| Crystal | Space group | Case | Method | Remark | E$_{form}$ [eV] |
|---|---|---|---|---|---|
| cubic MnFe$_2$Al | F-43m, #216 | neutral $\mathrm{Al_{Mn}}$ defect, 32-atom supercell, elemental reference states | r²SCAN | doubtful: the cell may not be fully relaxed | 0.07 |
| tetragonal Al$_4$CN$_2$O | I-42m, #121 | neutral $\mathrm{V_{O}}$ defect, 40-atom supercell, elemental reference states | PBEsol | - | 6.38 |
| monoclinic Ru$_2$O$_5$ | C2/m, #12 | neutral $\mathrm{V_{O}}$ defect (site 2 of 3), 28-atom cell, O-rich growth conditions | GAM | doubtful: it includes the strain energy of another functional's geometry | 1.72 |
| hexagonal Zr$_{10}$Ga$_3$Bi$_3$ | P-62m, #189 | neutral $\mathrm{V_{Bi}}$ defect, 32-atom supercell, elemental reference states | r2SCAN+SOC | doubtful: it includes the strain energy of another functional's geometry | 3.21 |
| Ga4Al2N5P | Cm | neutral N vacancy (site 4 of 5), 36-atom cell, from the pure elements | HSE06 | doubtful: it includes the strain energy of another functional's geometry | 4.32 |
| monoclinic In$_2$Ga$_6$P$_7$As | Cm, #8 | neutral $\mathrm{V_{Ga}}$ defect (site 2 of 4), 32-atom supercell, elemental reference states | PBEsol | - | 3.58 |
| monoclinic Ga$_3$Al$_5$N$_4$P$_4$ | Pm, #6 | neutral $\mathrm{V_{N}}$ defect (next to 2 Al and 2 Ga), 32-atom supercell, elemental reference states | PBEsol | - | 2.88 |
| orthorhombic Ta$_{13}$W$_3$ | Amm2, #38 | neutral $\mathrm{V_{Ta}}$ defect (site 3 of 7), 32-atom cell, Ta-rich growth conditions | r²SCAN | - | 3.65 |
| ordered RuCl2.5I0.5 | Amm2, No. 38 | neutral vacancy on the Cl sublattice (site 1 of 3), 32-atom supercell, referenced to the pure elements | r2SCAN+SOC | doubtful: it includes the strain energy of another functional's geometry | 2.36 |
| Ba2SrAg | R3m | neutral Ba vacancy (3-fold site), 28-atom cell, from the pure elements | r²SCAN | - | 0.90 |
| cubic Ca$_3$SbBr$_3$ | Pm-3m, #221 | neutral $\mathrm{V_{Br}}$ defect, 28-atom supercell, elemental reference states | PBEsol | - | 4.19 |
| orthorhombic Ag$_2$PbGeS$_4$ | Ama2, #40 | neutral $\mathrm{Ag_{Ge}}$ defect, 32-atom supercell, elemental reference states | HSE06 | doubtful: it includes the strain energy of another functional's geometry | 4.57 |